Calculated properties

kotoite-type cadmium orthoborate by DFT-r2SCAN => net magnetic moment 0.0 μB per atom